{"formula": "Zn2AuInTe4", "sg": "I-42m", "case": "temperature: 300", "xc": "Boltzmann equation in PBEsol", "mean lattice thermal conductivity at 300 K by the Boltzmann equation in PBEsol [W/(m K)]": 1.79, "lattice thermal conductivity in its worst direction at 300 K by the Boltzmann equation in PBEsol [W/(m K)]": 1.56, "ratio of the best direction's lattice thermal conductivity to the worst's at 300 K by the Boltzmann equation in PBEsol": 1.22, "mean width of the phonons, as a share of their frequency, at 300 K by the Boltzmann equation in PBEsol [%]": 2.81, "share of the lattice thermal conductivity that is tunnelling between modes at 300 K by the Boltzmann equation in PBEsol [%]": 4.47}
{"formula": "FeCo4Ga", "sg": "C2/m", "xc": "r²SCAN", "bulk modulus [GPa]": 180}
{"formula": "SrIn2Se2S2", "sg": "F222", "xc": "DD-r2SCANH with spin-orbit coupling", "excess of the least direct gap over the band gap by DD-r2SCANH [eV]": 0.08}
{"formula": "Sb4Se5S", "sg": "P21", "xc": "r2SCAN+rVV10", "shear modulus [GPa]": 14, "Young's modulus [GPa]": 34}
{"formula": "LaEuSbTe", "sg": "P4/mmm", "xc": "r2SCANh", "calculated band gap [eV]": 0.20}
{"formula": "PbSnO3", "sg": "P63mc", "xc": "r²SCAN", "shear modulus [GPa]": 24, "Young's modulus [GPa]": 62}
{"formula": "Lu2SnC", "sg": "R-3m", "xc": "r²SCAN", "formation energy [eV/atom]": -0.71}
{"formula": "NaLiBaGa2O2N2", "sg": "P2/m", "case": "temperature: 300", "xc": "HSE06", "lattice thermal conductivity in its best direction at 300 K by the Boltzmann equation in HSE06 [W/(m K)]": 9.25, "mean lattice thermal conductivity with one isotope of each element at 300 K by the Boltzmann equation in HSE06 [W/(m K)]": 5.37, "share of the heat-carrying phonons' scattering that is by four-phonon collisions at 300 K by the Boltzmann equation in HSE06 [%]": 6.0, "free path beyond which half of the heat is carried at 300 K by the Boltzmann equation in HSE06 [nm]": 24.7, "lattice thermal conductivity along a at 300 K by the Boltzmann equation in HSE06 [W/(m K)]": 3.45, "lattice thermal conductivity along b at 300 K by the Boltzmann equation in HSE06 [W/(m K)]": 9.25}